Simulation summary

Crystal, Space group, Theory, Position of the reflectivity dip [nm], Reflectance at the local minimum of the reflection spectrum [%]
cubic InAlSn, "F-43m, No. 216", r2SCAN meta-GGA, 440, 62